DFT results

Compound  Symmetry  Case  Method  Remark  Result  experimental value
w-boron nitride  P6₃mc  (10-10) face, 4.4 Å slab  HSE06@PBE  -  E_vac − E_VBM 6.6 eV  -
A-type yttrium oxide  P-3m1  (0001) face, 17.7 Å slab  PBE  -  E_vac − E_CBM 2.1 eV  Y2O3 (Ia-3): electron affinity 1.84 eV
AlAg  R-3m  Au-on-Ag substitution, substitution level 1/16  PBEsol  -  cell parameter a 2.925 angstrom; lattice parameter c 13.12 angstrom; average bond length at the dopant site (12 nearest neighbors) 2.842 angstrom; relative variation of the volume per atom 0.077 %  -
A15 Mo3Al  Pm-3n  neutral C interstitial, 32-atom cell  PBEsol  -  mean density of states in a window of roughly ±0.4 eV centred on E_F 0.462 states/eV per atom  -
HfTa2Ge4Si2  P2  -  PET-OMat-S (machine-learned potential)  -  cell volume per atom 16 Å³/atom  -
InSi₉C₁₀  Pm  closely spaced impurity pair  AM05  doubtful  calculated widest band gap in the vicinity of the Fermi level 0.936 eV  -
AgAlTe2  P3m1  (11-20) surface, 6.6 Å film  PET-MAD-S 1.6 (machine-learned potential)  -  surface energy γ 0.2 J/m²  -
rock-salt indium nitride  Fm-3m  neutral vacancy on the In sublattice, supercell of 32 atoms  PBE+D3(BJ)  doubtful  mean density of states in a window of roughly ±0.4 eV centred on E_F 0.390 states/eV per atom  -
monoclinic HfO2  P21/c  (010) surface, 5.2 Å film  HSE06@PBE  -  E_vac − E_VBM 5.1 eV  -
2H-aluminum phosphide  -  Te-on-P substitution, substitution level 1/18  PBE  doubtful  substitution energy 1.7 eV  -
WMoS3Se  Pm  P substituting for Se (next to 2 Mo and 1 W), 1 in 4  PET-OMAD-S+D3(BJ) (machine-learned potential)  -  substitution energy 0.9 eV  -
ordered Si₂.₅Ge₁.₅C  C2  P-on-Ge substitution (site 1 of 2), substitution level 1/9  PET-MAD-S 1.6+D3(BJ) (machine-learned potential)  -  substitution energy 0.1 eV  -
W₃S₄Se₂  Cm  2D slab, 1L nanosheet  PBE+D3(BJ)  doubtful  E_vac − E_CBM 3.3 eV  -
Co₂PdPt  Pmmm  (110) face, 4.4 Å slab  PBE  -  mean density of states in a window of roughly ±0.2 eV centred on E_F 1.334 states/eV per atom; spin polarization ratio near the Fermi energy -75.07 %; largest on-site spin moment 2.048 Bohr magnetons  -
Al₉Fe₂Ba  P6/mmm  -  PET-OMat-S (machine-learned potential)  -  cell volume per atom 18 Å³/atom  -
NbSiC2  R3m  (11-20) surface, 6.4 Å film  PBEsol  -  surface energy γ 1.9 J/m²  -
rock-salt LuS  Fm-3m  (110) surface, 5.6 Å film  PBEsol  -  average nearest-neighbor distance 2.607 angstrom; slab thickness d between the centres of the outermost atoms 3.858 angstrom; shortest nearest-neighbor distance 2.556 angstrom  -
B₆P₅As  Cm  Si-on-P substitution (site 4 of 5), substitution level 1/15  r2SCAN  -  cell parameter a 10.74 angstrom; unit-cell parameter b 3.237 angstrom; lattice parameter c 9.170 angstrom; average bond length at the dopant site (4 nearest neighbors) 2.016 angstrom; relative variation of the volume per atom 0.396 %  -
9R lithium  R-3m  (11-20) face, 7.7 Å slab  vdW-DF-cx  -  surface energy γ 0.6 J/m²  -
ZnMg₄Cd₃S₅Se₃  Cm  -  PET-MAD-S 1.6 (machine-learned potential)  -  isotropic shear modulus μ (Hill approximation) 18.78 GPa; E_VRH 50.68 GPa; highest phonon frequency at q = 0 for the cell used in the calculation 360.7 1/cm; E_mix (ref. Cd₃Zn₅S₅Se₃ and Cd₃Mg₅S₅Se₃, both Cm) 0.134 meV per atom  -
aluminum bromide  C2/m  2D slab, 1L nanosheet  PBE+D3(BJ)  -  calculated lowest direct bandgap 4.060 eV  -
ZrHf₂Lu  P-6m2  -  MACE-MPA-0 (machine-learned potential)  -  B_0 79 GPa  -
RhPb2  I4/mcm  (101) surface, 8.8 Å film  RPBE  doubtful: it includes the strain energy of another functional's geometry  surface energy γ 0.4 J/m²  -
Sc₂YN₃  C2/c  -  PET-MAD-S 1.6 (machine-learned potential)  -  E_form -2.1 eV per atom  -
SnPb3Se4  Pm-3m  -  r2SCAN  -  cell volume per atom 29 Å³/atom  -
HfSnO4  Pmma  N substituting for O (next to 1 Hf and 1 Sn), 12.5% N  PBEsol  -  total magnetic moment per cell 1 Bohr magnetons; largest on-site spin moment 0.642 Bohr magnetons  -
1T-ferrous chloride  -  2D slab, 2-layer  LDA  -  mean density of states in a window of roughly ±0.2 eV centred on E_F 0.934 states/eV per atom; spin polarization ratio near the Fermi energy -100 %; largest on-site spin moment 3.378 Bohr magnetons  -
Na2FBr  R-3m  -  PBEsol  -  cell parameter a 3.747 angstrom; lattice parameter c 18.57 angstrom  -
ordered GaSe₀.₆₂₅S₀.₃₇₅  Cm  neutral vacancy on the Se sublattice (site 1 of 5), pure-element reservoirs, 32-atom supercell  MACE-MPA-0 (machine-learned potential)  doubtful: it includes the strain energy of another functional's geometry  formation enthalpy 2.6 eV  -
NaGaSe2  I4/mcm  neutral Na-on-Ga antisite, 32-atom cell  r2SCAN  -  mean radial displacement of the defect's first coordination shell (positive outward) 0.296 angstrom; maximum host-atom displacement 0.320 angstrom  -
CoAl2  P-3m1  (11-20) surface, 6.9 Å film  PBEsol  -  mean density of states in a window of roughly ±0.2 eV centred on E_F 0.804 states/eV per atom; spin polarization ratio near the Fermi energy -37.01 %; largest on-site spin moment 1.181 Bohr magnetons  -
ZrTiSi2N4O2  P1  -  MACE-MPA-0+D3(BJ) (machine-learned potential)  -  isotropic shear modulus μ (Hill approximation) 44.10 GPa; E_VRH 114.4 GPa; highest phonon frequency at q = 0 for the cell used in the calculation 900.9 1/cm; ν_H 0.297; longitudinal sound speed in the polycrystalline material 6.807 km/s; transverse wave speed c_T in a polycrystalline solid 3.660 km/s  -